First-principles data

* LiMg2Rh (space group Fm-3m), interstitial H: r²SCAN binding energy of one added H atom 0.17 eV, volume that one added H atom takes up 3.7 Å³, change of the cell's net moment with one H atom added 0.00 μB